According to HSE12s, the (100) surface of SrAuIn (Pnma) (11.5 Å film) has a work function of 3.8 eV. According to hybrid DFT (HSE06), a (010) thin film of Zn2AgPd8 (film thickness ~10 Å, plane indexed on the ordered lattice, Ni replacing the outermost Pd atoms) (remark: doubtful: the cells may differ in a second way, such as a distortion that only some of them made, so their differences needn't come from the stated change) has a work function of 4.5 eV. At the r2SCAN+SOC level, the (1 0 0) face of tetragonal WNb4Ge3 (I4/mcm) (10.0 Å thick) shows a work function of 4.2 eV. According to TASK, the (1 0 0) face of tetragonal Ga2AgPt2 (P4/mbm) (3.7 Å thick) has a work function of 4.6 eV. At the rev-vdW-DF2 level, the (0 0 1) face of tetragonal Co8Mo (I4/mmm) (7.0 Å thick) (remark: doubtful) shows a work function of 4.9 eV. According to DFT (r2SCAN), the (1 1 0) face of tetragonal In2Ir3V (P4/mmm) (4.1 Å thick) has a work function of 4.5 eV. According to vdW-DF-cx, the (1 1 0) face of cubic BiIrSc (F-43m) (11.3 Å thick) has a work function of 4.1 eV. At the hybrid DFT (HSE06) level, the (11-20) surface of ScZrN2 (R-3m) (6.4 Å film) shows a work function of 2.6 eV. According to hybrid DFT (HSE06), a (110) thin film of GaIr2W (about 10 Å thick, with indium in place of the outermost gallium) has a work function of 4.6 eV. According to SOGGA, the (1 0 1) face of tetragonal Hf5Te4 (I4/m) (7.0 Å thick) has a work function of 3.8 eV. According to DFT-PBEsol, the (10-10) face of hexagonal In6CuSb2 (P-62m) (6.8 Å thick) has a work function of 4.2 eV. At the DFT-PBEsol level, a (010) film of Sc5HfZn6 (about 14 Å thick ({110} on the underlying cubic axes), with Y for the outermost Sc) shows a work function of 3.2 eV. According to DFT-PBEsol, the (1 1 0) face of tetragonal AgPtZr4 (P4/mmm) (9.4 Å thick) has a work function of 3.9 eV. According to DFT-PBEsol, the (10-10) face of hexagonal SnZnCa (P63mc) (16.0 Å thick) has a work function of 4.3 eV. According to DFT-PBEsol, the (001) surface of Nb6Mo5Co (Immm) (6.7 Å film) has a work function of 4.8 eV. According to hybrid DFT (HSE06), the (101) surface of Zr5RuFe4 (P4/mmm) (6.2 Å film) has a work function of 3.6 eV. At the TM level, the (0 1 0) face of monoclinic PtSTe (P21/m) (13.6 Å thick) shows a work function of 4.9 eV. At the DFT-PBEsol level, the (1 1 0) face of L21 GaPd2Sc (20.0 Å thick) shows a work function of 4.0 eV. According to DFT-PBEsol, the (0 0 1) face of tetragonal Pd2Ta (I4/mmm) (16.7 Å thick) has a work function of 5.2 eV. According to rMS-RPBEl, a freestanding sheet of monoclinic Ti2STe3 (Pm) (2-layer) (remark: doubtful) has a work function of 4.8 eV. At the hybrid DFT (HSE06) level, the (1 0 0) face of monoclinic Al2Fe8Si (C2/m) (10.0 Å thick) (remark: doubtful) shows a work function of 4.0 eV. According to r2SCAN+SOC, the (0 0 1) face of orthorhombic Sn2Pd8Pt (Immm) (17.8 Å thick) has a work function of 4.8 eV. According to DFT (LDA), the (1 1 0) face of cubic Bi2Ni (Pa-3) (9.2 Å thick) has a work function of 4.3 eV. According to DFT (r2SCAN), a (10-10) film of Zr6CO2 (about 15 Å thick (on the ordered crystal's own axes), with N for the outermost O) has a work function of 3.1 eV. At the DFT (LDA) level, a (10-10) thin film of Ga2InNi2 (film thickness ~11 Å, plane indexed on the ordered lattice) shows a work function of 5.0 eV. At the optB88-vdW level, the (110) surface of MoGaO4 (I41md) (4.6 Å film) (remark: doubtful) shows a work function of 5.1 eV. According to hybrid DFT (HSE06), the (0001) face of hexagonal IrSr3N3 (P63/m) (5.2 Å thick) has a work function of 2.7 eV. According to r2SCAN+SOC, the (11-20) surface of Ti4GeC2Bi (P-6m2) (7.9 Å film) has a work function of 3.8 eV. According to DFT-PBEsol, the (0 0 1) face of tetragonal Y4MgTe5 (I4/m) (9.1 Å thick) has a work function of 2.9 eV. According to DFT (r2SCAN), the (1 1 0) face of triclinic Cs3Te2Se2 (P-1) (4.4 Å thick) has a work function of 4.1 eV. According to DFT (r2SCAN), the (1 1 0) face of tetragonal AlFe2Si (P4/mmm) (7.9 Å thick) has a work function of 4.7 eV. At the DFT-PBEsol level, the (0 0 1) face of orthorhombic Zn2YGe2 (Cmcm) (7.9 Å thick) shows a work function of 4.0 eV.